Q: What does MS0 give for a substitutional lead impurity at the silver site in Au-Ag-In compound AuAg2In (I4/mmm) (1 of 18 replaced) (remark: doubtful: it includes the strain energy of another functional's geometry)?
A: The substitution energy E_sub is 0.85 eV.